Simulation summary

crystal, case, functional, remark, thermodynamically stable charge state for all Fermi levels in the gap of amorphous InGaZnO₄ [e]
V_O + F near the interface of a-SiO₂ on a-InGaZnO₄ (model 2), "0.5 Å deep in a-SiO₂, measured from interface 2", DFT-HSE06, one site in one model; shallow levels aren't counted; includes a wider rearrangement of the stack, 1
substitutional Ga on an Al site near the amorphous Al₂O₃/amorphous InGaZnO₄ interface, "d = 0.3 Å from interface 1 into a-InGaZnO₄, local coordination 5 × O", DFT-HSE06, one site in one model; shallow levels aren't counted, 0.00